{"compound": "MgSr2TeO6", "space_group": "P4/mmm", "system": "at 4 GPa", "method": "DFT (r2SCAN)", "change in cell volume [%]": -3.216}